{"formula": "TiAl2", "sg": "Pmmn", "case": "neutral Ti monovacancy, Al-rich limit, 24-atom supercell", "xc": "r²SCAN", "ΔE_f [eV]": 1.8}
{"formula": "La2BiTe", "sg": "I4_1/amd", "case": "neutral La interstitial, supercell size: 32 atoms, reference: pure elements", "xc": "PBEsol", "ΔE_f [eV]": 3.7}
{"formula": "LiBaInCl6", "sg": "P312", "case": "neutral O interstitial, 27-atom cell, from the pure elements", "xc": "r²SCAN+D3(BJ)-ATM", "ΔE_f [eV]": 0.8}
{"formula": "Cd3Zn5S5Se3", "sg": "Cm", "case": "neutral Cu interstitial, 32-atom cell, from the pure elements", "xc": "SevenNet-l3i5+D3(BJ) (machine-learned potential)", "ΔE_f [eV]": 1.1}